Computed values

[MACE-MPA-0+D3(BJ) (machine-learned potential)] ScAlO3 (#194): C44 = 143.0 GPa, νH = 0.276, polycrystalline longitudinal sound velocity = 9.411 km s⁻¹, transverse acoustic velocity vT in polycrystalline form = 5.235 km s⁻¹, elastic Debye temperature θD = 795.3 K; vs experimental value: ScAlO3 (Pnma): transverse speed of sound 4.86 km/s (polycrystal, bulk density 4.15 g/cm3); ScAlO3 (perovskite, Pnma): longitudinal speed of sound 10.08 km/s (isotropic aggregate)
[DFT (PBE)] TiNbN2 (#141) (remark: doubtful: it includes the strain energy of another functional's geometry): formation energy from the elements = -1.35 eV per atom
[RPBE] TiSi3O8 (#10) (remark: doubtful: it includes the strain energy of another functional's geometry): formation energy from the elements = -2.37 eV per atom
[DFT (PBE)] Pt3In3Sn2 (#25) (remark: doubtful: the k-mesh, or the interpolation on it, may be too coarse): mean atomic volume = 23.1 Å^3/atom
[DFT (PBE)] SnSiO4 (#5) (remark: doubtful): harmonic average of the effective mass of holes over crystal directions = 4.996 m0
[DFT (PBEsol)] HfWO5 (Pmc21): mean atomic volume = 16.9 Å^3/atom
[optB88-vdW] MgPt4Sn (#216) (remark: doubtful: it includes the strain energy of another functional's geometry): formation energy from the elements = -0.37 eV per atom
[MACE-MPA-0 (machine-learned potential)] Hf2TaGeO8 (#25): mean atomic volume = 11.0 Å^3/atom
[r²SCANh] La2ScInO6 (#14): calculated minimum direct band gap = 5.850 eV
[SCAN] TiTa3Nb2C3 (#8) (remark: doubtful: it includes the strain energy of another functional's geometry): formation energy from the elements = -0.62 eV per atom
[DFT (PBE)] Rb4HCl3 (#123): formation energy from the elements = -1.52 eV per atom
[PET-OMat-S (machine-learned potential)] HfVO4 (#115) (remark: without LO-TO splitting): highest-frequency Γ mode without LO–TO splitting = 670 cm^-1
[DFT (PBEsol)] Mo4STe7, free-standing 2D crystal (remark: doubtful): vacuum work function = 4.41 eV
[DFT (PBE)] kagome LuMn6Sn6 (#191), ε_biax = +1% in the (0001) plane: net magnetic moment μ = 0.98 μB per atom
[DFT (LDA)] In3Ga2As5 (#160), ε_biax = +1.6% in the (11-20) plane: mean atomic volume = 26.0 Å^3/atom
[DFT (PBE)] CuSb2Au (#65), with the lattice vectors of AgSb2Au: density of electronic states g(E) within roughly 0.2 eV on either side of the Fermi level = 0.425 states/eV per atom, average band velocity magnitude at EF = 11.04 10⁵ m/s